We ran r2SCAN+U on T′-La2CuO4 (I4/mmm) and found that its crystallographic density Dx is 6.67 g cm⁻³ and its formation energy ΔEcp relative to the most competing phases is -20 meV per atom. Measurements on La2CuO4 (Cmce) find a density of 7.03 g/cm³ (single crystal, annealed in N2).
When rhombohedral N2WZn(11-20) (R3m, rhombohedral) is calculated with r2SCAN, the workfunction is 4.2 eV.